Within r2SCAN meta-GGA, Na2CeN2 (space group P-3m1, No. 164) is found to have an energy of formation of -0.79 eV/atom.
Within r2SCAN meta-GGA, MgLi2SiTe4 (space group I-42m, No. 121) is found to have an energy of formation of -0.74 eV/atom.
ordered In0.8Ga0.2Sb0.8As0.2 (space group I-4m2, No. 119) was studied in MACE-MPA-0 (machine-learned potential), where its energy of formation equals -0.14 eV/atom.
CdSn2Se3 (space group I4/mmm) was studied in r2SCAN meta-GGA, where its energy of formation equals -0.48 eV/atom.
Within r2SCAN meta-GGA, MgLi2SnSe4 (space group I-4, No. 82) is found to have an energy of formation of -1.10 eV/atom.
Within HSE06+D3(BJ), C8H6N2O2S4 (space group P-1, No. 2) (remark: doubtful: it includes the strain energy of another functional's geometry) is found to have an energy of formation of -0.18 eV/atom.
W2C (space group Pnma, No. 62) was studied in GAM, where its energy of formation equals 0.30 eV/atom. Measurements on W2C (phase not stated) find a formation enthalpy of -6.3 kcal/mol (298 K, combustion calorimetry).
Sr2LaFe3O9 (space group P-3m1, No. 164) was studied in r2SCAN meta-GGA, where its energy of formation equals -2.48 eV/atom.